Calculated properties

Task: estimate the r²SCAN with HSE06's shift result for amorphous Sb40S36Te24 (remark: a learned potential made the glass; this method failed a lab check: Tauc gap, between like materials).
Answer: calculated Tauc gap 1.09 eV

Task: estimate the r²SCAN with HSE06's shift result for a-Ge0.45Se0.39As0.16 (remark: a learned potential made the glass; this method failed a lab check: Tauc gap, between like materials).
Answer: calculated Tauc gap 0.594 eV

Q: What does r²SCAN with HSE06's shift give for amorphous Ta68Ba21Bi11 oxide (remark: a learned potential made the glass)?
A: The calculated Tauc gap is 4.56 eV and the refractive index at 633 nm is 2.046.

Q: What does r²SCAN with HSE06's shift give for a-Hf0.53Si0.27Mg0.2O1.8 (remark: a learned potential made the glass)?
A: The calculated Tauc gap is 5.81 eV and the refractive index at 633 nm is 1.875.

Q: What does r²SCAN with HSE06's shift give for a-In0.63Mg0.26Sn0.11O1.42 (remark: a learned potential made the glass)?
A: The refractive index at 633 nm is 2.030.

Q: What does DFT (r2SCAN) give for amorphous Al55Si45 oxide (remark: a learned potential made the glass)?
A: The formation energy is -2.996 eV/atom.

Q: What does a learned potential give for a-Te0.344As0.27Sb0.18Si0.13Se0.076?
A: The density is 4.999 g/cm³, the number density is 31.45 atoms/nm³ and the mean coordination is 2.857.

Q: What does DFT (r2SCAN) give for amorphous Hf58Al25Ta17 oxide (remark: a learned potential made the glass)?
A: The static dielectric constant is 16.4.

Q: What does r²SCAN with HSE06's shift give for amorphous Ge82Hf18 oxide (remark: a learned potential made the glass)?
A: The calculated Tauc gap is 4.76 eV and the refractive index at 633 nm is 1.745.

Task: estimate the r²SCAN+rVV10 result for amorphous silicon zirconium oxynitride (Zr/(Si+Zr) = 0.11, N/(N+O) = 0.76) (remark: a learned potential made the glass).
Answer: density 3.295 g/cm³, Young's modulus 199 GPa, mean coordination of the cations 4.21, mean bond length 1.786 Å and formation energy -1.54 eV/atom

Task: estimate the r²SCAN+rVV10 result for a-Si0.86Sr0.14O1.86 (remark: a learned potential made the glass).
Answer: density 2.669 g/cm³, Young's modulus 66.7 GPa, mean coordination of the cations 4.34, mean bond length 1.831 Å and formation energy -3.03 eV/atom

Q: What does r²SCAN with HSE06's shift give for a-Te0.39Ge0.22Sb0.21As0.18 (remark: a learned potential made the glass)?
A: The refractive index at 1550 nm is 4.811.

Task: estimate the r²SCAN with HSE06's shift result for amorphous hafnium aluminum oxynitride (Al/(Hf+Al) = 0.23, N/(N+O) = 0.43) (remark: a learned potential made the glass).
Answer: calculated Tauc gap 3.66 eV and refractive index at 633 nm 2.321

Q: What does DFT (r2SCAN) give for a-Ba0.38Te0.62O1.62 (remark: a learned potential made the glass)?
A: The static dielectric constant is 16.4.

Task: estimate the r²SCAN with HSE06's shift result for amorphous aluminum hafnium oxynitride (Hf/(Al+Hf) = 0.5, N/(N+O) = 0.2) (remark: a learned potential made the glass).
Answer: calculated Tauc gap 4.48 eV and refractive index at 633 nm 2.027

Task: estimate the DFT (r2SCAN) result for a-La0.51Zr0.42Ge0.07O1.75 (remark: a learned potential made the glass).
Answer: static dielectric constant 22.3

Task: estimate the r²SCAN with HSE06's shift result for a-Al0.69Zr0.17Hf0.14O1.66 (remark: a learned potential made the glass).
Answer: calculated Tauc gap 5.60 eV and refractive index at 633 nm 1.849

Task: estimate the r²SCAN+rVV10 result for a-Ge0.64Zr0.21Zn0.09Bi0.06O1.88 (remark: a learned potential made the glass).
Answer: density 4.706 g/cm³, Young's modulus 68.8 GPa, mean coordination of the cations 4.81, mean bond length 1.938 Å and formation energy -2.11 eV/atom

Q: What does r²SCAN+rVV10 give for a-Hf0.74La0.18Si0.08O1.91 (remark: a learned potential made the glass)?
A: The density is 8.333 g/cm³, the Young's modulus is 132 GPa, the mean coordination of the cations is 6.38, the mean bond length is 2.169 Å and the formation energy is -3.70 eV/atom.

Task: estimate the r²SCAN+rVV10 result for a-Ti0.64Nb0.3W0.06O2.21 (remark: a learned potential made the glass).
Answer: density 4.342 g/cm³, Young's modulus 97.0 GPa, mean coordination of the cations 5.60, mean bond length 1.939 Å and formation energy -3.06 eV/atom

Task: estimate the DFT (r2SCAN) result for amorphous boron magnesium oxynitride (Mg/(B+Mg) = 0.47, N/(N+O) = 0.32) (remark: a learned potential made the glass).
Answer: static dielectric constant 8.04

Task: estimate the r²SCAN with HSE06's shift result for amorphous Si11Ge10Te68Se11 (remark: a learned potential made the glass; this method failed a lab check: Tauc gap, between like materials).
Answer: calculated Tauc gap 0.678 eV

Q: What does r²SCAN with HSE06's shift give for a-Te0.65Ge0.22Se0.13 (remark: a learned potential made the glass; this method failed a lab check: Tauc gap, between like materials)?
A: The calculated Tauc gap is 0.669 eV.

Task: estimate the DFT (r2SCAN) result for a-As0.5Se0.32In0.1Ge0.08 (remark: a learned potential made the glass).
Answer: static dielectric constant 16.2

Task: estimate the DFT (r2SCAN) result for a-Ge0.38Te0.25Se0.23S0.14 (remark: a learned potential made the glass).
Answer: static dielectric constant 16.6

Q: What does DFT (r2SCAN) give for a-As0.48Se0.37Ga0.08In0.07 (remark: a learned potential made the glass)?
A: The static dielectric constant is 16.1.

Task: estimate the r²SCAN+rVV10 result for amorphous hafnium silicon strontium oxynitride (Si/(Hf+Si+Sr) = 0.3, Sr/(Hf+Si+Sr) = 0.12, N/(N+O) = 0.43) (remark: a learned potential made the glass).
Answer: density 7.277 g/cm³, Young's modulus 126 GPa, mean coordination of the cations 5.41, mean bond length 2.112 Å and formation energy -2.58 eV/atom

Q: What does r²SCAN with HSE06's shift give for a-Ti0.52Zr0.25Hf0.23Ox (remark: a learned potential made the glass)?
A: The calculated Tauc gap is 4.21 eV and the refractive index at 633 nm is 2.297.

Task: estimate the r²SCAN+rVV10 result for a-C0.69B0.14Si0.1O0.07 (2.525 g/cc) (remark: a learned potential made the glass).
Answer: Young's modulus 262 GPa, mean coordination 3.29, mean bond length 1.568 Å, formation energy 0.148 eV/atom and pressure 2.6 GPa

Task: estimate the r²SCAN+rVV10 result for a-Si0.68B0.24Al0.08O1.84 (remark: a learned potential made the glass).
Answer: density 2.193 g/cm³, Young's modulus 57.6 GPa, mean coordination of the cations 3.75, mean bond length 1.581 Å and formation energy -2.88 eV/atom

Q: What does r²SCAN+rVV10 give for amorphous silicon-carbon-hydrogen (53 at.% Si, 33 at.% C and 14 at.% H, 1.983 g/cc) (remark: a learned potential made the glass)?
A: The Young's modulus is 94.7 GPa, the mean bond length is 2.002 Å, the formation energy is 0.245 eV/atom and the pressure is -3.5 GPa.

Q: What does r²SCAN+rVV10 give for a-InZnOx (In:Zn = 57:43) (remark: a learned potential made the glass)?
A: The density is 6.412 g/cm³, the Young's modulus is 99.3 GPa, the mean coordination of the cations is 4.97, the mean bond length is 2.099 Å and the formation energy is -1.67 eV/atom.